NiO (100) surface, no adsorbates, etch step *Ni + *OH + HBr(g) → *Ni-Br + H2O(g) (HBr turning OH into H2O; once the site has reacted with 1 HBr), A = 1.38 nm² per surface cell
functional: ωB97M-V//r²SCAN+rVV10
remark: not checked against measurements; no Hubbard U
adsorption energy before reaction (negative if bound): -0.57 eV
reaction energy (from the separated reactants to the separated products): 0.01 eV
reaction energy (from the separated reactants to the adsorbed products, before desorption): 0.19 eV

isolated neutral Tl–Pb atom pair, lowest-energy electronic state found
functional: scalar-relativistic r²SCAN
highest occupied orbital energy (0.45 Å apart): -2.47 eV
highest occupied orbital energy (0.5 Å apart): -1.95 eV
highest occupied orbital energy (0.6 Å apart): -3.16 eV
highest occupied orbital energy (0.7 Å apart): -2.63 eV
highest occupied orbital energy (0.8 Å apart): -1.88 eV
highest occupied orbital energy (0.9 Å apart): -1.85 eV

alpha-alumina (R3̄c), Zr replacing Al (ZrAl), q = -1, S = 1, approximate C3 symmetry
functional: r²SCAN on HSE06 geometries
net spin on all the Al atoms: 0.10 electrons
net spin on all the O atoms: 0.58 electrons
net spin on all the Zr atoms: 1.32 electrons

gas-phase dissociation Zn(acac)2 → Zn(acac) + acac, acac: acetylacetonato
functional: r²SCAN-D4//ωB97X-D3(BJ)
remark: not checked against measurements
bond dissociation energy at 0 K: 4.20 eV

diamond cubic silicon, B-Mn pair (B_Si–Mnᵢ), charge +1, spin 5/2, about C3v symmetry, nucleus: Mn with 1 B at 2.21 Å and 9 Si at 2.48 to 2.82 Å, part of the defect and with the most spin
functional: PBEsol on HSE06 geometries
remark: transition-metal guests' couplings missed their lab check; the orbital term is left out, and may be large
isotropic ⁵⁵Mn hyperfine coupling a: -65.9 MHz
axial ⁵⁵Mn hyperfine coupling b (A∥ = a + 2b): -0.51 MHz

amorphous In-Ga-Zn oxide (In:Ga:Zn = 1:3:2), O atom (neighbours Ga at 1.88 Å (which has 4 O), Zn at 1.95 Å (4 O), Zn at 2.13 Å (5 O), Zn at 2.25 Å (5 O); 2.31 Å from the defect) at interstitial H (charge 0; as H on metal; nearest metals Zn at 1.7 Å, Ga at 2.8 Å, Ga at 2.8 Å, Zn at 3.0 Å and Zn at 3.1 Å)
functional: r²SCAN
remark: a learned potential made the glass; the structure isn't a minimum in HSE06; this form is never the stable one in HSE06
isotropic ¹⁷O hyperfine coupling: -57.0 MHz
principal ¹⁷O hyperfine value (smallest in size): -29.0 MHz
principal ¹⁷O hyperfine value (middle in size): -29.0 MHz
principal ¹⁷O hyperfine value (largest in size): -112 MHz

gas-phase dissociative ionization e⁻ + Si(NMe2)(OH) → Si(NMe2)⁺ + OH + 2 e⁻
functional: r²SCAN-D4//ωB97X-D3(BJ)
remark: not checked against measurements
thermochemical threshold energy at 0 K: 11.55 eV

the second transition state in the aqueous cleavage of the Si-N bond of Si(NH2)2F-NHSiH3 (a cluster model of silicon nitride) by water (helped by NH4⁺), 3 further explicit waters, etchant at 1 mol/L, associative path; at this point: H transfer
functional: ωB97M-V/SMD//B3LYP-D4
Si-N Wiberg bond order (bond to the leaving group): 0.78
intrinsic atomic orbital charge on the central Si: 1.81 e
intrinsic atomic orbital charge on the leaving N: -1.18 e

aluminum (Al) (Fm3̄m), Al self-interstitial (Alᵢ), Al-Al split interstitial at an Al site, axis close to ⟨100⟩
functional: r²SCAN
relaxation volume (108-site supercell): 34.3 Å³
vibrational formation entropy: 10.4 k_B

ion-pair production in the gas phase (e + SnCl₂(OH)₂ → SnCl₂(OH)⁺ + OH⁻ + e)
functional: r²SCAN-D4//ωB97X-D3(BJ)
remark: not checked against measurements
thermochemical threshold energy at 0 K: 10.45 eV

amorphous InGaZnO4 (cooled at 270 K/ps), O atom (bonded to 2 In and 1 Ga; to 3 In and 1 Ga without the defect; 3.61 Å from the defect) at interstitial H (charge -1; as a hydroxyl; nearest metals Ga at 2.5 Å, In at 2.7 Å, Zn at 3.0 Å, In at 3.4 Å and In at 3.5 Å)
functional: HSE06 on r²SCAN geometries
remark: such values missed their lab check; a learned potential made the glass; it may ionize in a larger cell; metals trap two of the electrons, and in HSE06 such forms are almost never as stable as charge +1; the sign means little, as η is near 1
quadrupole coupling C_Q of ¹⁷O: 4.97 MHz

β-silicon carbide, W replacing C (WC), +4 charge state, W relaxes to an interstitial-like position next to the vacated site
functional: r²SCAN
distance from W to C (the 3 nearest C among the neighbors of W and of its starting site): 2.06 Å
stretching force constant between W and C (the 3 nearest C among the neighbors of W and of its starting site): 13.4 eV/Å²
distance from W to Si (the 3 nearest Si among the neighbors of W and of its starting site): 2.33 Å
stretching force constant between W and Si (the 3 nearest Si among the neighbors of W and of its starting site): 16.9 eV/Å²
distance from W to Si (the 4th nearest Si among the neighbors of W and of its starting site): 3.42 Å
stretching force constant between W and Si (the 4th nearest Si among the neighbors of W and of its starting site): -2.2 eV/Å²

Pt(111) without adsorbates, one impact of a neutral 6.8 eV Xe atom, angle to normal: 45°, impact parameters: 0.88 Å and 1.29 Å (two top-layer Pt atoms), slab temperature: 0 K, depth origin: topmost host atom, positive downward
functional: r²SCAN molecular dynamics
remark: one trajectory, not a mean
kinetic energy of the projectile (at 119.5 fs): 2.59 eV
kinetic energy of the projectile (at 143 fs): 2.57 eV
kinetic energy of the projectile (at 202.8 fs): 3.33 eV
kinetic energy of the projectile (at 232.1 fs): 3.36 eV
kinetic energy of the projectile (at 261.4 fs): 3.33 eV
kinetic energy of the projectile (at 320.4 fs): 3.26 eV

SiFCH₃* on Si-terminated Mo₃Si(110)
functional: optB88-vdW//rev-vdW-DF2
remark: the same calculation in rev-vdW-DF2 missed its lab check
formation energy (against CH4(g), SiH4(g), HF(g) and H2(g)): -1.69 eV

wurtzite aluminum nitride, C replacing N (CN), charge +1, spin 1, about C1 symmetry, nucleus: Al with 3 N at 1.84 to 1.87 Å and 1 C at 2.06 Å, 2.06 Å from the atom with the most spin
functional: r²SCAN on HSE06 geometries
quadrupole coupling eQVzz/h of ²⁷Al: 10.5 MHz
net spin on the atom (in its Voronoi cell): 0.054 electrons

α-quartz SiO2 (P3221), C on O's site, charge +1, spin 1/2, about C1 symmetry, nucleus: Si with 4 O at 1.59 to 1.67 Å, 2.84 Å from the atom with the most spin
functional: HSE06
remark: this charge is never the stable one; the isotropic part lacks core polarization
principal ²⁹Si hyperfine value (smallest in size): 3.17 MHz
principal ²⁹Si hyperfine value (middle in size): 3.80 MHz
principal ²⁹Si hyperfine value (largest in size): 5.60 MHz

cubic titanium carbide, vacancy-mediated O diffusion on the C sublattice, path: the lowest for long-range travel
functional: RPBE
remark: a rival form or path lies close; not checked against measurements
migration volume (positive if pressure raises the barrier): 5.4 Å³
slope of the migration barrier with tensile biaxial strain in the (001) plane (minimum over orientations): -171 meV/%
slope of the migration barrier with tensile biaxial strain in the (001) plane (maximum over orientations): -97 meV/%
slope of the migration barrier with tensile strain under uniaxial stress along [100] (minimum over orientations): -69 meV/%
slope of the migration barrier with tensile strain under uniaxial stress along [100] (maximum over orientations): -10 meV/%

monoclinic zirconia, Fe interstitial defect (Feᵢ)
functional: r²SCAN with HSE06 band edges
remark: a lower state may be missing; a charge may not be stable; a further charge may be stable
lowest stable charge: -2 e

a-In₂O₃, O atom (bonded to 3 In; 3.75 Å from the defect) at interstitial H (charge -1; as H on metal; nearest metals In at 1.9 Å, In at 2.0 Å, In at 2.8 Å, In at 2.8 Å and In at 3.1 Å)
functional: r²SCAN
remark: such values missed their lab check; a learned potential made the glass; usually not the lowest form at this charge; includes a lasting rearrangement of the glass
quadrupole coupling C_Q of ¹⁷O: 5.36 MHz
field-gradient asymmetry η: 0.26

polar Pca2₁ phase of Hf₀.₅Zr₀.₅O₂ with 9.38 cat.% Mn and compensating vacancies on 4.69% of O sites, no applied stress, random alloy modelled by one Zr₁₅Hf₁₄Mn₃O₆₁ SQS, single-domain, axis convention: 1 the longest axis, 3 parallel to P on the fluorite-referenced branch
functional: r²SCAN
remark: not checked against measurements
elastic constant C44: 67 GPa
elastic constant C55: 62 GPa
elastic constant C66: 87 GPa

wurtzite indium nitride (P6₃mc), F replacing N (FN)
functional: r²SCAN with HSE06 band edges
remark: a further charge may be stable; this method missed its lab check
highest stable charge: 2 e
lowest stable charge: 0.00 e

the gas-phase dissociation AsHI⁻ → AsH + I⁻
functional: ωB97M-V//ωB97X-D3(BJ)
remark: not checked against measurements
dissociation energy at 0 K: 0.78 eV

aqueous conversion of [Ce(C6H5O2)(H2O)7]²⁺ (capped square antiprismatic, doublet, ligand bound by 1 phenolic O and 1 phenolic OH, protonated at coordinated phenolic O) to [Ce(C6H5O2)(H2O)8]²⁺ (tricapped trigonal prismatic, doublet, ligand bound by 1 phenolic O, protonated at phenolic O), balanced by liquid water; ligand, in any protonation state: catecholate
functional: LC-ωPBE-D3(BJ)/SMD//B3LYP-D4 with no outer waters
remark: not checked against measurements
standard Gibbs energy change at 25 °C: 15.2 kJ/mol

the reaction SiH2N(CH3)2* → SiHN(CH3)2* + H* on Si-terminated C49-TiSi2(021) (axes a < c < b)
functional: rev-vdW-DF2
remark: not checked against measurements
reaction energy (each species adsorbed separately): -0.31 eV